DFT results

rhombohedral Bi2PbSe4 (space group R-3m)
functional: vdW-DF-cx
volumetric mass density: 7.86 g cm⁻³
decomposition energy ΔEd (compound minus competing phases): 0 meV/atom

orthorhombic Fe3CrZr2 (space group Amm2)
functional: r²SCAN
elongation of the Wulff shape: 1.04
flatness of the equilibrium crystal habit: 1.01
average surface energy of the equilibrium crystal shape: 2.277 J/m2
E_f of a 5 nm nanoparticle: 0.178 eV per atom
ECS sphericity: 0.97

monoclinic AgGeSiP3 (space group Cc)
functional: DD-r2SCANH with spin-orbit coupling
calculated energy gap: 0.4 eV

ZnTi2N MAX phase, neutral vacancy on the N sublattice (V_{N})
functional: r²SCAN
net moment change per monovacancy (ΔM_vac): 0.00 Bohr magnetons

orthorhombic WGd2O6 (120) (space group P212121)
functional: r2SCAN+rVV10
depth of the conduction band minimum below the vacuum level in semilocal DFT: 3.25 eV
semi-local DFT ionization potential (IP): 7.04 eV

orthorhombic Sn3AuCa3 (110) (space group Imm2)
functional: r²SCAN
workfunction: 3.6 eV

tetragonal TaTi4N4 (001) (space group I4/m)
functional: BEEF-vdW, on RPBE's structures
E_ads(O) from BEEF-vdW: -2.19 eV

tetragonal SnZn2SiP4 (101) (space group I-4)
functional: r²SCAN
remark: may be polar
surface energy σ: 1.1 J/m2